1. WMnPd4 (P4/mmm): PBEsol+SOC (remark: not the ground state) calculated band-gap energy 0.00 eV